trigonal Cu₄ZnS₅ [No. 156]; DFT-r2SCAN; formation energy -0.42 eV/atom
monoclinic Sr₂Cu₂O₅ [No. 13]; r2SCANh; volume 14.5 Å³/atom